First-principles data

With optPBE-vdW, we obtain for Y2CuS2Te2O14 (P-1) a net magnetization of 0.05 μB/atom.
Calculations on Ru4Co2Ge2Si (Amm2, no. 38) with HSE06 hybrid DFT (remark: doubtful: the cell isn't fully relaxed) yield a net magnetization of 0.70 μB/atom.